Relaxed structures from a DFT study of randomly placed Ni atoms on Si sites in Ni3Si (Pm-3m); 5.8 per 100 lattice sites, or 23% of the Si sites, begun with parallel moments

They can include metastable forms, forms that only their symmetry keeps from distorting, and reference structures, such as a clean host or a free molecule. Many lattices were held, and may come from another functional. Learned potentials proposed many of the starting structures, and made any amorphous part.

A periodic cell (168 Ni and 40 Si atoms, net moment 32.9 μB), relaxed in PBEsol with the lattice free:
208
Lattice="-0.0039 -10.3775 -6.9231 -0.0006 -6.9164 10.3817 -13.8372 -0.004 -0.0019" pbc="T T T"
Si -3.461 -10.359 -6.907
Ni -12.113 -10.379 -5.208
Ni -8.652 -10.385 -5.202
Ni -5.199 -10.385 -5.196
Ni -1.725 -10.374 -5.201
Ni -13.833 -8.653 -5.198
Ni -10.385 -8.658 -5.192
Ni -6.929 -8.662 -5.189
Ni -3.459 -8.647 -5.194
Ni -12.115 -12.094 -3.468
Ni -8.645 -12.105 -3.471
Ni -5.204 -12.119 -3.464
Ni -1.727 -12.111 -3.456
Si -10.381 -10.378 -3.465
Si -6.9 -10.364 -3.463
Ni -3.463 -10.375 -3.459
Si -0.028 -10.378 -3.461
Ni -12.114 -8.662 -3.47
Ni -8.655 -8.667 -3.465
Ni -5.194 -8.648 -3.451
Ni -1.725 -8.641 -3.459
Si -13.836 -6.921 -3.463
Ni -6.923 -6.905 -3.473
Si -3.484 -6.942 -3.476
Ni -8.665 -5.185 -3.458
Ni -1.743 -5.197 -3.461
Si -10.35 -6.923 -3.442
Ni -5.18 -5.196 -3.448
Ni -12.108 -6.922 -1.756
Ni -0.003 -5.191 -1.754
Ni -8.661 -13.827 -1.744
Ni -5.185 -13.838 -1.73
Ni -13.837 -12.128 -1.733
Ni -10.385 -12.101 -1.744
Ni -6.928 -12.102 -1.743
Ni -3.46 -12.113 -1.712
Ni -12.127 -10.384 -1.731
Ni -8.652 -10.384 -1.741
Ni -5.193 -10.381 -1.724
Ni -1.718 -10.376 -1.708
Ni -10.39 -8.667 -1.742
Ni -6.926 -8.662 -1.72
Ni -13.836 -8.643 -1.739
Ni -3.455 -8.639 -1.712
Ni -8.649 -6.927 -1.723
Ni -5.198 -6.923 -1.709
Ni -1.729 -6.918 -1.74
Ni -10.377 -5.184 -1.735
Ni -6.917 -5.19 -1.705
Ni -3.461 -5.207 -1.737
Ni -12.103 -3.466 -1.736
Ni -8.654 -3.455 -1.72
Ni -5.165 -3.455 -1.723
Ni -1.756 -3.466 -1.745
Si -13.834 -13.866 -0.003
Si -10.361 -13.86 -0.006
Ni -6.931 -13.84 0.014
Si -3.482 -13.845 0.021
Ni -12.099 -12.122 -0.008
Ni -8.677 -12.094 -0.004
Ni -5.195 -12.104 -0.006
Ni -1.721 -12.125 -0.006
Si -13.834 -10.381 -0.008
Si -10.391 -10.36 -0.003
Si -6.923 -10.403 -0.005
Si -3.452 -10.373 -0.007
Ni -12.128 -8.654 0.003
Ni -8.654 -8.673 0
Ni -5.2 -8.658 0
Ni -1.707 -8.623 0
Si -13.811 -6.895 -0.005
Ni -10.384 -6.925 0.004
Si -6.945 -6.92 0.007
Si -3.459 -6.921 -0.002
Ni -12.113 -5.199 0.003
Ni -8.657 -5.176 0.004
Ni -5.175 -5.182 -0.001
Ni -1.737 -5.208 -0.002
Si -10.4 -3.48 0.003
Si -6.918 -3.46 -0.028
Si -3.438 -3.462 0.001
Ni -0.007 -3.464 -0.003
Ni -12.098 -1.736 0.002
Ni -8.65 -1.733 0.004
Ni -5.187 -1.724 -0.001
Ni -1.738 -1.725 -0.002
Ni -13.834 -15.561 1.733
Ni -10.384 -15.562 1.738
Ni -6.927 -15.587 1.722
Ni -3.461 -15.576 1.73
Ni -12.1 -13.833 1.738
Ni -8.671 -13.831 1.731
Ni -5.193 -13.838 1.721
Ni -1.726 -13.84 1.722
Ni -13.834 -12.122 1.713
Ni -10.393 -12.096 1.734
Ni -6.932 -12.089 1.729
Ni -3.454 -12.105 1.705
Ni -12.13 -10.388 1.728
Ni -8.656 -10.383 1.733
Ni -5.186 -10.38 1.717
Ni -1.717 -10.377 1.703
Ni -10.389 -8.666 1.741
Ni -6.922 -8.674 1.719
Ni -3.456 -8.645 1.707
Ni -0.005 -8.635 1.738
Ni -8.646 -6.926 1.727
Ni -5.191 -6.918 1.706
Ni -1.733 -6.914 1.743
Ni -10.377 -5.186 1.742
Ni -6.914 -5.17 1.709
Ni -3.461 -5.191 1.728
Ni -12.105 -3.458 1.74
Ni -8.649 -3.452 1.727
Ni -5.185 -3.453 1.716
Ni -1.74 -3.461 1.737
Ni -10.377 -1.728 1.731
Ni -6.92 -1.734 1.722
Ni -3.458 -1.732 1.721
Ni -0.001 -1.719 1.733
Ni -12.112 -6.925 1.762
Ni -0.007 -5.198 1.75
Ni -5.188 -8.649 3.447
Si -10.374 -3.457 3.45
Si -0.007 -3.457 3.437
Si -6.92 -17.27 3.458
Ni -12.112 -15.552 3.464
Ni -8.663 -15.573 3.463
Ni -5.192 -15.578 3.456
Ni -1.722 -15.569 3.459
Si -10.357 -13.832 3.459
Ni -6.911 -13.833 3.458
Ni -3.478 -13.82 3.458
Si -0.019 -13.832 3.463
Ni -12.127 -12.111 3.465
Ni -8.659 -12.097 3.459
Ni -5.197 -12.1 3.453
Ni -1.706 -12.106 3.458
Si -10.377 -10.379 3.462
Si -6.895 -10.379 3.477
Ni -3.461 -10.398 3.461
Si -0.034 -10.377 3.46
Ni -12.119 -8.674 3.457
Ni -8.644 -8.67 3.454
Ni -1.733 -8.644 3.457
Si -10.356 -6.926 3.452
Ni -6.916 -6.922 3.458
Si -3.485 -6.938 3.453
Si -0.004 -6.918 3.486
Ni -12.105 -5.181 3.459
Ni -8.642 -5.177 3.45
Ni -5.174 -5.176 3.45
Ni -1.752 -5.187 3.462
Si -6.908 -3.478 3.473
Si -3.47 -3.433 3.459
Ni -12.099 -13.836 5.2
Ni -8.673 -13.837 5.193
Ni -5.197 -13.84 5.192
Ni -1.721 -13.835 5.196
Ni -13.835 -12.107 5.212
Ni -10.388 -12.099 5.185
Ni -6.927 -12.103 5.185
Ni -3.458 -12.114 5.204
Ni -12.116 -10.383 5.186
Ni -8.65 -10.381 5.188
Ni -5.183 -10.375 5.199
Ni -1.728 -10.38 5.211
Ni -10.381 -8.662 5.171
Ni -0.006 -8.656 5.189
Ni -6.914 -8.648 5.191
Ni -3.462 -8.645 5.191
Ni -12.103 -6.923 5.157
Ni -8.656 -6.922 5.176
Ni -5.179 -6.914 5.191
Ni -1.744 -6.915 5.18
Ni -10.375 -5.182 5.169
Ni -6.915 -5.187 5.189
Ni -3.462 -5.181 5.191
Ni -0.003 -5.172 5.17
Ni -12.097 -3.453 5.173
Ni -1.738 -3.46 5.188
Ni -12.093 -12.097 6.916
Si -10.364 -10.355 6.922
Ni -6.913 -10.388 6.922
Si -3.479 -10.373 6.909
Si -0.008 -10.358 6.942
Ni -12.103 -8.667 6.913
Ni -8.647 -8.647 6.922
Ni -5.182 -8.63 6.927
Ni -1.748 -8.643 6.923
Ni -13.817 -6.919 6.913
Ni -10.391 -6.921 6.912
Si -6.94 -6.919 6.897
Si -3.45 -6.913 6.916
Ni -12.101 -5.164 6.911
Ni -8.652 -5.193 6.918
Ni -5.186 -5.206 6.922
Ni -1.739 -5.182 6.917
Ni -10.376 -8.659 8.661
Ni -6.914 -8.628 8.662
Ni -3.461 -8.634 8.658
Ni -0.003 -8.65 8.65
Ni -12.108 -6.916 8.665
Ni -8.649 -6.922 8.661
Ni -5.186 -6.919 8.652
Ni -1.731 -6.913 8.654
Si -10.388 -6.92 10.362
Si -0.002 -6.935 10.365

A periodic cell (168 Ni and 40 Si atoms, net moment 30.2 μB), relaxed in PBEsol with the lattice free:
208
Lattice="-10.3774 -6.9189 -3.4548 -6.9206 3.4541 10.3821 -3.454 10.3767 -6.922" pbc="T T T"
Ni -12.102 3.451 -8.637
Ni -10.371 5.194 -8.642
Ni -12.105 1.727 -6.92
Si -13.835 3.471 -6.921
Si -10.352 3.455 -6.937
Ni -12.098 5.177 -6.915
Ni -8.65 5.201 -6.926
Si -10.395 6.916 -6.905
Si -6.912 6.898 -6.923
Ni -5.181 8.643 -6.918
Ni -10.368 -1.724 -5.192
Ni -12.098 0.008 -5.19
Ni -8.656 -0.001 -5.183
Ni -13.838 1.745 -5.207
Ni -10.377 1.722 -5.191
Ni -15.581 3.452 -5.192
Ni -12.084 3.452 -5.201
Ni -8.663 3.456 -5.196
Ni -13.837 5.163 -5.18
Ni -10.377 5.185 -5.198
Ni -6.919 5.196 -5.192
Ni -12.107 6.906 -5.185
Ni -8.644 6.919 -5.201
Ni -5.188 6.926 -5.19
Ni -6.92 8.641 -5.201
Ni -3.46 8.641 -5.184
Ni -5.188 10.365 -5.195
Ni -12.108 -1.729 -3.459
Ni -8.635 -1.723 -3.459
Ni -13.835 0.006 -3.458
Si -6.927 0.023 -3.453
Ni -15.583 1.738 -3.458
Ni -12.09 1.746 -3.462
Ni -8.665 1.723 -3.459
Ni -5.182 1.708 -3.453
Si -13.828 3.433 -3.469
Ni -6.898 3.449 -3.477
Si -10.355 3.476 -3.453
Ni -3.469 3.456 -3.477
Ni -15.56 5.168 -3.457
Ni -12.108 5.162 -3.454
Ni -8.649 5.184 -3.455
Ni -5.191 5.199 -3.46
Si -13.814 6.926 -3.474
Ni -10.382 6.913 -3.451
Si -6.939 6.893 -3.464
Ni -8.634 8.644 -3.463
Ni -5.198 8.643 -3.468
Si -6.921 10.373 -3.466
Si -10.353 -6.9 -3.448
Ni -10.374 -3.456 -3.438
Si -10.396 -0.02 -3.436
Si -3.456 6.899 -3.444
Ni -12.108 8.643 -3.45
Ni -10.38 -5.208 -1.72
Ni -12.127 -3.469 -1.728
Ni -8.633 -3.459 -1.719
Ni -5.196 -3.447 -1.733
Ni -13.841 -1.733 -1.721
Ni -10.378 -1.726 -1.727
Ni -6.916 -1.726 -1.729
Ni -12.108 0.008 -1.725
Ni -8.646 0.001 -1.73
Ni -5.194 -0.002 -1.716
Ni -13.842 1.74 -1.721
Ni -10.374 1.737 -1.726
Ni -6.917 1.719 -1.72
Ni -3.458 1.717 -1.717
Ni -15.572 3.451 -1.727
Ni -12.101 3.456 -1.727
Ni -8.644 3.456 -1.721
Ni -5.18 3.452 -1.711
Ni -1.723 3.451 -1.735
Ni -17.29 5.178 -1.732
Ni -13.838 5.171 -1.739
Ni -10.375 5.181 -1.7
Ni -6.912 5.187 -1.724
Ni -3.457 5.192 -1.734
Ni -15.542 6.907 -1.739
Ni -12.129 6.901 -1.711
Ni -8.633 6.911 -1.713
Ni -5.197 6.922 -1.741
Ni -13.841 8.646 -1.724
Ni -10.373 8.635 -1.722
Ni -6.916 8.64 -1.741
Ni -8.636 10.377 -1.745
Ni -12.12 -5.204 0.006
Si -13.809 -3.459 0
Ni -10.382 -3.448 -0.006
Ni -12.122 -1.731 0.013
Ni -8.638 -1.731 0.006
Ni -5.198 -1.732 0.002
Si -13.821 -0.001 -0.012
Ni -10.378 -0.014 0.024
Si -6.945 -0.005 0.011
Si -3.46 -0.003 0.004
Ni -15.571 1.727 0.01
Ni -12.115 1.741 0.003
Ni -8.635 1.733 0.006
Ni -5.191 1.719 0.011
Ni -1.73 1.718 0.003
Si -10.37 3.442 0.002
Si -17.3 3.475 0.007
Si -13.84 3.457 -0.004
Si -6.903 3.456 -0.017
Si -3.436 3.474 -0.025
Ni -19.038 5.175 0.009
Ni -15.553 5.172 -0.003
Ni -12.117 5.175 -0.002
Ni -8.629 5.185 0.005
Ni -5.19 5.186 0.007
Ni -17.288 6.91 0.003
Si -13.853 6.919 0.016
Si -10.377 6.933 0.004
Si -6.892 6.917 0.006
Ni -12.119 8.647 -0.001
Ni -8.624 8.639 -0.001
Ni -15.561 8.657 0.002
Ni -10.378 10.374 -0.001
Si -6.938 10.379 -0.005
Ni -8.639 12.112 -0.003
Ni -13.837 -5.187 1.74
Ni -13.842 -1.732 1.742
Ni -10.382 -1.735 1.742
Ni -6.916 -1.728 1.734
Ni -15.567 -0.001 1.737
Ni -12.131 0.008 1.733
Ni -8.63 0.008 1.744
Ni -5.199 -0.004 1.737
Ni -17.287 1.734 1.741
Ni -13.844 1.732 1.73
Ni -6.907 1.731 1.742
Ni -3.461 1.719 1.721
Ni -10.378 1.755 1.733
Ni -19.03 3.456 1.739
Ni -15.565 3.452 1.732
Ni -12.116 3.458 1.727
Ni -8.628 3.458 1.723
Ni -5.172 3.453 1.726
Ni -17.297 5.169 1.739
Ni -13.836 5.176 1.728
Ni -10.37 5.171 1.708
Ni -6.905 5.176 1.734
Ni -15.564 6.911 1.731
Ni -12.109 6.907 1.708
Ni -8.627 6.908 1.724
Ni -5.201 6.92 1.75
Ni -10.369 8.637 1.725
Ni -13.841 8.656 1.723
Ni -6.916 8.653 1.74
Ni -12.118 10.381 1.733
Ni -8.641 10.376 1.734
Ni -10.379 12.111 1.744
Ni -12.113 -3.471 1.753
Ni -10.383 0.005 3.448
Si -10.377 10.349 3.439
Si -13.828 -3.462 3.488
Ni -15.565 -1.736 3.461
Ni -12.113 -1.734 3.468
Si -17.311 -0.003 3.479
Si -13.817 -0.003 3.472
Si -6.936 -0.022 3.491
Ni -19.018 1.73 3.463
Ni -15.557 1.732 3.462
Ni -8.641 1.746 3.46
Ni -5.178 1.731 3.457
Ni -12.123 1.751 3.463
Si -17.303 3.452 3.47
Si -13.841 3.477 3.467
Si -10.371 3.459 3.453
Si -6.906 3.459 3.462
Ni -15.573 5.17 3.464
Ni -12.096 5.164 3.454
Ni -8.636 5.172 3.458
Ni -5.181 5.184 3.465
Ni -13.82 6.91 3.475
Ni -10.389 6.911 3.473
Si -6.935 6.909 3.465
Ni -12.105 8.653 3.455
Ni -8.634 8.651 3.466
Ni -15.569 -3.465 5.191
Ni -17.293 -1.745 5.186
Ni -13.833 -1.731 5.187
Ni -15.557 0 5.175
Ni -12.119 0.013 5.208
Ni -8.656 0.011 5.194
Ni -13.839 1.739 5.199
Ni -6.912 1.738 5.178
Ni -10.384 1.752 5.199
Ni -12.112 3.453 5.198
Ni -8.638 3.459 5.189
Ni -5.173 3.455 5.189
Ni -13.844 5.165 5.193
Ni -10.367 5.162 5.189
Ni -6.905 5.173 5.197
Ni -12.102 6.906 5.189
Ni -8.62 6.909 5.196
Ni -10.372 8.66 5.19
Ni -15.565 -1.733 6.924
Si -13.862 -0.021 6.919
Si -10.37 0.001 6.903
Ni -12.114 1.738 6.93
Ni -8.661 1.747 6.925
Si -6.913 3.432 6.924
Si -10.376 3.471 6.933
Ni -8.639 5.162 6.925
Ni -10.386 1.727 8.658
Ni -8.649 3.449 8.668

A periodic cell (168 Ni and 40 Si atoms, net moment 0.3 μB), relaxed in PBEsol with the lattice free:
208
Lattice="-3.4557 10.3832 -0.0005 -0.0005 0.0006 -13.8503 -13.8234 -3.4613 -0.0003" pbc="T T T"
Ni -12.107 -1.731 -13.844
Ni -8.621 -1.732 -13.847
Si -13.8 0.026 -13.823
Ni -12.092 1.737 -13.845
Ni -6.912 3.47 -13.835
Si -3.472 3.452 -13.849
Ni -15.567 5.195 -13.841
Ni -12.076 5.186 -13.844
Ni -1.742 5.179 -13.848
Si -10.39 6.912 -13.848
Si -6.915 6.903 -13.834
Ni -13.831 -1.733 -12.123
Ni -10.36 -1.742 -12.105
Ni -6.915 -1.719 -12.117
Ni -12.102 0.001 -12.115
Ni -8.63 0.001 -12.113
Ni -5.193 -0.005 -12.138
Ni -1.722 -0.002 -12.143
Ni -13.834 1.732 -12.112
Ni -10.366 1.735 -12.116
Ni -6.904 1.724 -12.116
Ni -3.458 1.701 -12.133
Ni -15.565 3.467 -12.103
Ni -12.087 3.463 -12.112
Ni -8.654 3.463 -12.12
Ni -5.156 3.455 -12.117
Ni -1.753 3.453 -12.118
Ni -13.821 5.193 -12.085
Ni -10.371 5.187 -12.115
Ni -6.909 5.206 -12.128
Ni -3.457 5.198 -12.122
Ni -15.56 6.923 -12.111
Ni -12.078 6.919 -12.105
Ni -8.657 6.931 -12.128
Ni -5.17 6.932 -12.125
Ni -6.914 8.662 -12.147
Ni -3.452 8.664 -12.113
Ni -12.095 -1.746 -10.376
Ni -8.62 -1.736 -10.374
Ni -13.81 0.002 -10.384
Ni -10.377 -0.002 -10.394
Si -6.926 0.026 -10.388
Si -3.459 -0.023 -10.396
Si -0.008 0.025 -10.388
Ni -12.092 1.747 -10.373
Ni -8.639 1.729 -10.378
Ni -5.168 1.705 -10.386
Ni -1.752 1.71 -10.39
Si -13.824 3.442 -10.406
Si -10.347 3.434 -10.389
Ni -6.908 3.478 -10.408
Si -3.465 3.454 -10.392
Ni -15.562 5.2 -10.379
Ni -12.079 5.185 -10.378
Ni -8.657 5.19 -10.384
Ni -5.165 5.196 -10.383
Ni -1.752 5.199 -10.381
Si -13.82 6.944 -10.407
Si -10.343 6.924 -10.387
Ni -6.915 6.912 -10.393
Si -3.475 6.926 -10.386
Ni -8.65 8.675 -10.39
Ni -5.181 8.676 -10.392
Ni -13.83 -1.743 -8.653
Ni -6.91 -1.726 -8.653
Ni -15.558 3.472 -8.659
Ni -12.096 3.467 -8.655
Ni -5.163 3.455 -8.652
Ni -1.75 3.457 -8.655
Ni -13.822 5.191 -8.666
Ni -15.546 6.919 -8.655
Ni -12.091 6.914 -8.66
Ni -3.459 8.665 -8.656
Ni -10.359 -1.748 -8.636
Ni -12.093 -0.001 -8.631
Ni -8.634 -0.003 -8.634
Ni -5.19 -0.002 -8.638
Ni -1.733 -0.001 -8.643
Ni -10.364 1.737 -8.635
Ni -6.904 1.73 -8.649
Ni -3.459 1.709 -8.645
Ni -13.833 1.75 -8.65
Ni -8.644 3.463 -8.648
Ni -10.366 5.187 -8.648
Ni -6.909 5.191 -8.641
Ni -3.458 5.199 -8.646
Ni -8.649 6.924 -8.649
Ni -5.176 6.931 -8.65
Ni -6.916 8.666 -8.644
Si -13.825 0.006 -6.96
Ni -12.104 -1.744 -6.93
Ni -8.626 -1.743 -6.926
Si -10.366 -0.004 -6.93
Si -6.912 0.009 -6.923
Si -3.459 -0.003 -6.888
Si -0.005 0.002 -6.92
Ni -12.098 1.742 -6.931
Ni -8.632 1.742 -6.919
Ni -5.183 1.736 -6.916
Ni -1.731 1.73 -6.925
Si -13.826 3.463 -6.914
Si -10.364 3.459 -6.926
Si -6.907 3.471 -6.949
Si -3.461 3.454 -6.923
Ni -15.553 5.194 -6.933
Ni -12.095 5.191 -6.931
Ni -8.641 5.189 -6.919
Ni -5.179 5.19 -6.92
Ni -1.736 5.194 -6.93
Si -13.824 6.919 -6.905
Si -10.365 6.92 -6.931
Si -6.909 6.923 -6.944
Si -3.458 6.923 -6.929
Ni -8.646 8.65 -6.922
Ni -5.182 8.654 -6.922
Ni -13.825 -1.716 -5.21
Ni -10.368 -1.729 -5.222
Ni -12.1 0.002 -5.226
Ni -8.627 0.002 -5.212
Ni -5.198 -0.002 -5.196
Ni -1.713 0 -5.194
Ni -13.827 1.722 -5.214
Ni -10.363 1.736 -5.21
Ni -6.912 1.746 -5.197
Ni -3.455 1.738 -5.192
Ni -15.562 3.454 -5.206
Ni -12.091 3.461 -5.206
Ni -8.635 3.471 -5.186
Ni -5.194 3.467 -5.187
Ni -1.723 3.46 -5.209
Ni -13.828 5.191 -5.214
Ni -10.369 5.185 -5.199
Ni -6.912 5.202 -5.194
Ni -3.454 5.177 -5.194
Ni -15.57 6.923 -5.201
Ni -12.085 6.918 -5.205
Ni -8.646 6.92 -5.2
Ni -5.175 6.918 -5.2
Ni -10.369 8.648 -5.198
Ni -6.911 8.637 -5.2
Ni -3.452 8.646 -5.204
Si -13.825 -3.452 -3.463
Ni -12.125 -1.724 -3.478
Ni -8.621 -1.727 -3.474
Si -13.801 0.021 -3.461
Ni -10.372 -0.021 -3.454
Si -6.914 0.005 -3.47
Ni -3.452 -0.008 -3.456
Ni -12.1 1.727 -3.476
Ni -8.63 1.739 -3.472
Ni -5.197 1.733 -3.463
Ni -1.703 1.745 -3.463
Si -10.385 3.435 -3.461
Si -3.453 3.432 -3.461
Ni -15.57 5.195 -3.471
Ni -12.083 5.184 -3.472
Ni -8.648 5.205 -3.471
Ni -5.179 5.203 -3.469
Ni -1.732 5.165 -3.468
Ni -13.824 6.928 -3.453
Si -10.388 6.92 -3.463
Si -6.91 6.945 -3.458
Si -3.43 6.922 -3.464
Ni -8.656 8.638 -3.461
Ni -5.164 8.639 -3.463
Ni -13.828 3.473 -3.449
Si -6.911 3.47 -3.44
Ni -13.822 -1.715 -1.719
Ni -10.364 -1.729 -1.736
Ni -6.92 -1.73 -1.73
Ni -12.102 0.001 -1.727
Ni -8.624 0.008 -1.738
Ni -5.202 -0.008 -1.729
Ni -1.707 -0.001 -1.724
Ni -13.828 1.711 -1.726
Ni -10.367 1.741 -1.741
Ni -6.914 1.738 -1.737
Ni -3.453 1.731 -1.731
Ni -15.568 3.448 -1.734
Ni -12.087 3.458 -1.732
Ni -8.645 3.477 -1.748
Ni -5.179 3.47 -1.746
Ni -1.726 3.455 -1.72
Ni -13.828 5.191 -1.734
Ni -10.371 5.184 -1.742
Ni -6.913 5.224 -1.742
Ni -3.451 5.177 -1.743
Ni -15.57 6.926 -1.735
Ni -12.08 6.919 -1.736
Ni -8.661 6.922 -1.726
Ni -5.159 6.919 -1.73
Ni -6.908 8.627 -1.714
Ni -3.448 8.653 -1.73
Si -13.805 -3.453 -0.004
Ni -10.365 -0.015 0
Si -6.939 0.027 -0.001
Si -3.459 -0.008 -0.033
Ni -8.642 1.74 -0.006
Ni -5.18 1.724 -0.008
Ni -1.725 1.736 -0.003
Si -10.368 3.437 -0.002
Ni -13.828 3.477 -0.01
Ni -8.662 5.196 -0.005
Ni -5.165 5.202 -0.006
Ni -13.817 6.921 -0.015
Si -3.426 6.922 0.001
Ni -8.659 8.649 -0.007
Ni -5.165 8.644 -0.005
